First-principles data

compound; case; functional; remark; phononic part of the thermal conductivity [W/(m K)]; isotope-pure lattice thermal conductivity (LTC) [W/(m K)]; lattice thermal conductivity at a grain size of 100 nm [W/(m K)]; thermal diffusivity α (lattice only) [mm²/s]; constant-volume heat capacity [MJ/(m³ K)]; heat-capacity-weighted anharmonic linewidth-to-frequency ratio in percent
MoPt2-type Pt2V; temp. 600 K; r²SCAN; "metallic, and in good metals electrons carry most of the heat; by PBEsol, their part is 55 W/(m K) at 300 K; the lattice part leaves out scattering by electrons, so may be too high"; 4.3; 4.3; 3.5; 1.5; 2.81; 2.1